DFT results

[r2SCAN + spin-orbit coupling] tetragonal CaCo4Sn4Ge2 (I-42m): magnetic anisotropy constant K = -0.0030 MJ/m³, anisotropy energy E_ani = -0.0009 meV per magnetic atom
[r2SCAN with HSE06 band edges] monoclinic BaSi7N10 (Pc), Mn substitutional on Si, Wyckoff site 2a, (x, y, z) = (0.42, 0.03, 0.34), atomic chemical potentials minimizing the defect formation energy (remark: further charges may be stable): ΔEf(q = +2) with the Fermi energy at the VBM = 0.85 eV
[r2SCAN + spin-orbit coupling] tetragonal V2RhPd (P4/mmm): magnetic anisotropy constant K = 0.42 MJ/m³, anisotropy energy E_ani = 0.072 meV per magnetic atom
[r2SCAN+rVV10 and r2SCAN] Ba3Sn2P4 (P21/c): m* (hole polaron) = 1.9 m_0
[r2SCAN+rVV10] tetragonal SrAu2S2 (I41/amd): size of the Au NMR quadrupolar coupling CQ = 640 MHz, position of the highest-frequency peak in the gold NQR spectrum = 326 MHz
[HSE06 + spin-orbit coupling] tetragonal CaCuN (P42/mmc), free holes: S at carrier concentration 1e+18 cm⁻³ and T = 600 K = 808 μV/K, S at carrier concentration 1e+19 cm⁻³ and T = 600 K = 610 μV/K, S at carrier concentration 1e+20 cm⁻³ and T = 600 K = 412 μV/K, S at carrier concentration 1e+21 cm⁻³ and T = 600 K = 219 μV/K
[r²SCAN] tetragonal Ag3Au (I4/mmm), 197Au Mössbauer spectroscopy: Mössbauer quadrupole splitting of gold = 0.02 mm/s
[r2SCAN+rVV10] triclinic K2AuSbBr6 (P1): EFG tensor eigenvalue Vzz for Au = -34.9 ×10²¹ V/m², gold electric field gradient (EFG) asymmetry parameter = 0.23, size of the Au NMR quadrupolar coupling CQ = 461 MHz, position of the highest-frequency peak in the gold NQR spectrum = 233 MHz
[revPBE+D3] trigonal titanium(II) bromide (P-3m1): spin magnetic moment of Ti = 0.00 Bohr magnetons
[r²SCAN] tetragonal LaPd2PtGe (I4mm): EFG tensor eigenvalue Vzz for Pt = -25.5 ×10²¹ V/m², platinum electric field gradient (EFG) asymmetry parameter = 0.00
[HSE06 + spin-orbit coupling] hexagonal ordered W0.5Mo0.5Se2 (P-6m2): Seebeck coefficient at zero doping and T = 600 K = -101 μV/K
[r2SCAN + spin-orbit coupling] rhombohedral ZnMnTeSe (R3m): orbital moment μL of Mn for b-axis magnetisation = 0.018 Bohr magnetons, Mn orbital moment for magnetization along [1 0.50 0.10] = 0.016 Bohr magnetons